First-principles data

Ta diffusion along the (11-21)[1-100] symmetric tilt grain boundary in hcp Ru / RPBE (remark: the same calculation in r2SCAN missed its lab check) / migration barrier of the pair of substitutional Ta and a vacancy on Ru sites (along [1-100]): 1.46 eV / migration barrier of the pair of substitutional Ta and a vacancy on Ru sites (along [11-2-6]): 1.46 eV